Within PET-OMat-S (machine-learned potential), Ti-site Sc (Sc_Ti) in TiMoMn4 (F-43m) (1 of 4 replaced) is found to have a substitution energy of 0.55 eV.
A neutral Ni interstitial in AgNiTe2 (R-3m) (28-atom cell, from the pure elements) was studied in r2SCAN+rVV10 (remark: doubtful: it includes the strain energy of another functional's geometry), where its E_f equals -0.11 eV.
Within DFT-HSE06, Fe3Ni2Cu (C2) is found to have a net magnetic moment μ of 1.82 Bohr magnetons per atom.
Sc6RuP2 (P31m) was studied in DFT-r2SCAN, where its lattice parameter along the a axis equals 7.194 angstrom and its lattice parameter c equals 3.862 angstrom.
Within WC, Li substituting for Al (site 2 of 3) in MoAl5 (P6322) (10% Li) is found to have a N(E) within ~0.4 eV of EF of 0.508 states/eV per atom.
Co3C2Se2O10 (C2/m) was studied in evGW0@r2SCAN, where its calculated largest gap near EF equals 3.474 eV and its calculated highest occupied to lowest unoccupied eigenvalue gap equals 3.474 eV.
SnGe4(1 0 1) (I41/a) (H-passivated thin film, t = 9.9 Å) was studied in DFT-r2SCAN, where its z_max − z_min of the non-H nuclei in the slab equals 9.246 angstrom and its d_min (non-H atoms only) equals 2.435 angstrom.
Within r2SCAN+SOC, Th2N2Se(11-20) (P-3m1) (8.0 Å thick film) is found to have an E_vac − E_VBM of 4.04 eV.
Within MACE-MPA-0 (machine-learned potential), NaTl3Br4 (Cmmm) is found to have a ΔEf of -1.17 eV per atom.
FePt3Ni4 (Immm) was studied in PBEsol+DMFT, where its largest long-lived d-shell local moment in the paramagnetic state equals 2.758 μB and its largest equal-time local magnetic moment of any d shell equals 2.932 μB.
Within DFT-HSE06, Mo substituting for Zr in Hf3Zr3IrSb2 (P31m) (1 in 9) is found to have a substitution energy of 2.07 eV.
Y2Sc2Ag7Hg (P1) was studied in DFT-PBEsol, where its crystal density equals 8.661 g/cc, its mean distance to the closest neighbouring atom equals 2.894 angstrom, its lattice parameter along the a axis equals 5.150 angstrom, its unit-cell parameter b equals 7.249 angstrom, its lattice parameter c equals 7.304 angstrom and its mean Ag–neighbor distance (10 nearest neighbors) equals 2.967 angstrom.
Within DFT-PBEsol, Pt6Ni5Al(1 0 0) (C2/m) (6.5 Å thick film) is found to have an E_surf of 1.96 J m⁻².
Within r2SCAN+SOC, LaGa3Al(1 0 0) (I4mm) (9.0 Å thick film) (remark: doubtful: it includes the strain energy of another functional's geometry) is found to have an E_surf of 0.70 J m⁻².
Within DFT (LDA), neutral Ag on the Se site (Ag_Se) (3-fold site) in a sheet of AgBSe2 (32-atom supercell, referenced to the pure elements) (remark: doubtful: it includes the strain energy of another functional's geometry) is found to have an E_f of 2.80 eV.
Within PET-OMat-S (machine-learned potential), a neutral native In interstitial (In_i) in Au4In4Bi3Sb (Cm) (36-atom supercell, referenced to the pure elements) is found to have an E_f of 0.78 eV.
Within MVS, a 2D slab of SrHI (strontium hydride iodide) (P4/nmm) (number of layers: 1) is found to have a conduction band minimum below the vacuum level of 2.31 eV.
Neutral Se on the Cr site (Se_Cr) (next to 3 S and 3 Se) in Cr2S3Se (P3m1) (periodic cell with 24 atoms) was studied in PBEsol+DMFT, where its largest long-lived d-shell local moment in the paramagnetic state equals 1.439 μB and its largest equal-time local magnetic moment of any d shell equals 2.358 μB.
Li substituting for Nb in Nb3Rh (Pm-3n) (1 in 24) was studied in DFT-HSE06, where its substitution energy equals 1.53 eV.
Within DFT-r2SCAN, a neutral Ti vacancy (V_Ti) in Ta2TiO6 (P42/mnm) (36-atom supercell, referenced to the pure elements) is found to have an E_f of 1.74 eV.
Within DFT-HSE06, Ti2NiAl3(10-10) (P63/mmc) (8.8 Å thick film) is found to have a net magnetic moment μ of 0.47 Bohr magnetons per atom.
Cl substituting for Te (site 2 of 2) in Y8As3Te4S (R-3m) (25% Cl) was studied in DFT (LDA), where its N(E) within ~0.4 eV of EF equals 0.422 states/eV per atom.
Nb-site Hf (Hf_Nb) in Ta2NbMo5 (I4/mmm) (1 of 4 replaced) was studied in HSEsol, where its N(E) within ~0.4 eV of EF equals 0.489 states/eV per atom.
Within MACE-MPA-0 (machine-learned potential), Pt2Ni8Ga (C2/m) is found to have a lowest Γ-point phonon frequency excluding acoustic modes (imaginary reported as negative) of 95.36 1/cm.